With GGA-PBEsol, we obtain for cubic Sc₂RuSi (Fm3̄m) a V/N of 16.4 Å3/atom.
Calculations on trigonal Sn₂(BF₄)Cl₃ (P31m) with r2SCAN+rVV10 yield a computed E_g of 3.02 eV.